Computed values

transition structure for formation of In(C₂H₅)₃ and Zn(C₂H₅)F via gas-phase ligand exchange of In(C₂H₅)₂F with Zn(C₂H₅)₂, singlet pathway by ωB97X-D3(BJ) → In-F distance (breaking bond) 2.29 Å, In-F Mayer bond order (breaking bond) 0.16, Zn-C distance (breaking bond) 2.77 Å, Zn-C Mayer bond order (breaking bond) 0.12, In-C distance (forming bond) 2.21 Å, In-C Mayer bond order (forming bond) 0.86
entrance-channel complex of the gas-phase InF₃ + SiCl₄ → InClF₂ + SiCl₃F exchange reaction, multiplicity: singlet by ωB97X-D3(BJ) → In-F distance (bond that the reaction breaks) 1.94 Å, In-F Mayer bond order (bond that the reaction breaks) 0.82, Si-Cl distance (bond that the reaction breaks) 2.09 Å, Si-Cl Mayer bond order (bond that the reaction breaks) 1.02, In-Cl distance (bond that the reaction forms) 2.67 Å, In-Cl Mayer bond order (bond that the reaction forms) 0.29